Calculations on Br3Cl3KNa2Y [P1] with vdW-DF-C09 yield a calculated band gap Eg of 4.54 eV.

Calculations on the (110) AgAuMgTi surface [F-43m] (6.8 Å thick film) with r2SCAN meta-GGA yield a density of states N(E) averaged over approximately EF ± 0.2 eV of 0.949 states/eV per atom.

With PET-OMat-S (machine-learned potential), we obtain for Al2As3In [Pmn21] a lowest q = 0 optical phonon frequency ν_opt (minus sign if imaginary) of 46.33 cm⁻¹.

With HSE06 hybrid DFT, we obtain for neutral Va_Sn (site 3 of 3) in HgSe6Sn5 [C2/m] (36-atom host supercell) a density of states N(E) averaged over approximately EF ± 0.4 eV of 0.258 states/eV per atom.

With r2SCAN meta-GGA, we obtain for Nb4SbSe8 [F-43m] a formation energy per atom of -0.81 eV atom⁻¹.

Calculations on the (010) Al4Mg2Sr3 surface [C2/m] (7.2 Å thick film) with DFT (PBEsol) yield an electron work function of 2.85 eV.

With r2SCAN meta-GGA, we obtain for the (110) Ag3Cu2 surface [P4/mmm] (8.0 Å thick film) a mean nearest-neighbor separation of 2.607 angstrom, a z_max − z_min of the slab's atomic positions of 6.226 angstrom and a minimum atomic pair distance r_min of 2.402 angstrom.

With r2SCAN+SOC, we obtain for N substituting for B in Mg2Sc2Ir4B [I4/mmm] (1 in 4) (remark: doubtful: it includes the strain energy of another functional's geometry) a substitution energy of 1.74 eV.